{"compound": "amorphous InGaZnO4 of low density (5.24 g/cm³)", "system": "O atom (bonded to 1 In and 2 Ga; 3.08 Å from the defect) at an O vacancy with one H 2.6 Å away (charge -1; as H on metal; the missing O was bonded to 2 In and 2 Zn; the metals nearest to the vacant site are In at 1.6 Å, In at 2.0 Å, Zn at 2.2 Å, Zn at 2.3 Å and Ga at 3.4 Å)", "method": "LAK on r2SCAN geometries", "remark": "such values missed their lab check; a learned potential made the glass; metals trap two of the electrons, and in HSE06 such forms are almost never as stable as charge +1", "C_Q(¹⁷O) [MHz]": 4.52}
{"compound": "Ga2O3 with an amorphous structure", "system": "O atom (bonded to 3 Ga at 1.86 to 1.89 Å), defect-free, quenched sample 5", "method": "HSE06 on r2SCAN geometries", "remark": "such values missed their lab check; a learned potential made the glass", "C_Q(¹⁷O) [MHz]": 5.87}
{"compound": "indium gallium oxide (amorphous, 1 In per 2 Ga)", "system": "O atom (bonded to 1 In and 2 Ga at 1.83 to 2.09 Å) (the 3rd highest in coupling of 3 such), defect-free, quenched sample 6", "method": "HSE06 on r2SCAN geometries", "remark": "such values missed their lab check; a learned potential made the glass", "C_Q(¹⁷O) [MHz]": 5.47}
{"compound": "amorphous In-Ga-Zn oxide (In:Ga:Zn = 4:1:1)", "system": "O atom (bonded to 4 In; 3.28 Å from the defect) at an O vacancy holding one H (charge +1; as H on metal; the missing O was bonded to 4 In; nearest metals In at 2.1 Å, In at 2.2 Å, In at 2.3 Å, In at 2.8 Å and In at 3.8 Å)", "method": "r2SCAN", "remark": "such values missed their lab check; a learned potential made the glass", "C_Q(¹⁷O) [MHz]": -3.08, "asymmetry η_Q of the quadrupole coupling tensor": 0.20}
{"compound": "indium zinc oxide (amorphous, 1 In per 2 Zn)", "system": "O atom (bonded to 2 In and 2 Zn; 3.56 Å from the defect) at an O vacancy holding two H (charge +2; as one H on metal and a hydroxyl; the missing O was bonded to 2 In and 2 Zn; nearest metals Zn at 1.9 Å, In at 2.4 Å, Zn at 2.7 Å, In at 2.7 Å and Zn at 3.1 Å)", "method": "r2SCAN", "remark": "such values missed their lab check; a learned potential made the glass", "C_Q(¹⁷O) [MHz]": -2.65, "asymmetry η_Q of the quadrupole coupling tensor": 0.89}
{"compound": "amorphous In-Zn oxide (In:Zn = 2:1)", "system": "O atom (bonded to 2 In and 2 Zn; 3.09 Å from the defect) at interstitial H (charge -1; as a hydroxyl; nearest metals In at 2.4 Å, In at 2.5 Å, Zn at 2.6 Å, In at 2.7 Å and In at 2.8 Å)", "method": "HSE06 on r2SCAN geometries", "remark": "such values missed their lab check; a learned potential made the glass; it may ionize in a larger cell; metals trap two of the electrons, and in HSE06 such forms are almost never as stable as charge +1; includes a lasting rearrangement of the glass", "C_Q(¹⁷O) [MHz]": -3.44}
{"compound": "amorphous indium gallium zinc oxide with an atomic ratio of In:Ga:Zn = 1:4:1", "system": "O atom (bonded to 3 Ga at 1.87 to 2.03 Å), defect-free, quenched sample 4", "method": "HSE06 on r2SCAN geometries", "remark": "such values missed their lab check; a learned potential made the glass", "C_Q(¹⁷O) [MHz]": 5.79}
{"compound": "amorphous indium gallium zinc oxide with an atomic ratio of In:Ga:Zn = 3:1:1", "system": "O atom (bonded to 2 In and 1 Ga; to 2 In and 2 Ga without the defect; 2.94 Å from the defect) at interstitial H (charge -1; as a hydroxyl; nearest metals Ga at 2.5 Å, In at 2.7 Å, Ga at 2.7 Å, In at 2.9 Å and Ga at 3.1 Å)", "method": "LAK on r2SCAN geometries", "remark": "such values missed their lab check; a learned potential made the glass; it may ionize in a larger cell; metals trap two of the electrons, and in HSE06 such forms are almost never as stable as charge +1; includes a lasting rearrangement of the glass", "C_Q(¹⁷O) [MHz]": 3.24}
{"compound": "amorphous indium gallium zinc oxide with an atomic ratio of In:Ga:Zn = 1:1:4", "system": "O atom (bonded to 2 In, 1 Ga and 1 Zn; 2.89 Å from the defect) at an O vacancy with one H 3.6 Å away (charge -1; as H on metal; the missing O was bonded to 2 In and 2 Zn; the metals nearest to the vacant site are In at 1.8 Å, In at 2.1 Å, Zn at 2.3 Å, Zn at 2.4 Å and In at 3.5 Å)", "method": "HSE06 on r2SCAN geometries", "remark": "such values missed their lab check; a learned potential made the glass; it may ionize in a larger cell; metals trap two of the electrons, and in HSE06 such forms are almost never as stable as charge +1", "C_Q(¹⁷O) [MHz]": -1.84}
{"compound": "indium gallium oxide (amorphous, 1 In per 1 Ga)", "system": "O atom (bonded to 2 In and 1 Ga; 2.70 Å from the defect) at interstitial H (charge -1; as H on metal; nearest metals In at 1.8 Å, Ga at 2.9 Å, Ga at 3.0 Å, Ga at 3.2 Å and Ga at 3.3 Å)", "method": "LAK on r2SCAN geometries", "remark": "such values missed their lab check; a learned potential made the glass; usually not the lowest form at this charge", "C_Q(¹⁷O) [MHz]": 5.08}
{"compound": "indium gallium oxide (amorphous, 1 In per 5 Ga)", "system": "O atom (bonded to 1 In and 2 Ga; 3.04 Å from the defect) at interstitial H (charge +1; as a hydroxyl; nearest metals Ga at 2.5 Å, Ga at 2.6 Å, In at 2.8 Å, Ga at 2.8 Å and In at 2.9 Å)", "method": "HSE06 on r2SCAN geometries", "remark": "such values missed their lab check; a learned potential made the glass", "C_Q(¹⁷O) [MHz]": 4.58}
{"compound": "indium zinc oxide (amorphous, 1 In per 5 Zn)", "system": "O atom (bonded to 4 Zn; 3.55 Å from the defect) at interstitial H (charge +1; as a hydroxyl; nearest metals Zn at 2.2 Å, Zn at 2.4 Å, Zn at 2.5 Å, Zn at 2.6 Å and Zn at 3.0 Å)", "method": "r2SCAN", "remark": "such values missed their lab check; a learned potential made the glass; includes a lasting rearrangement of the glass", "C_Q(¹⁷O) [MHz]": 2.05, "asymmetry η_Q of the quadrupole coupling tensor": 0.31}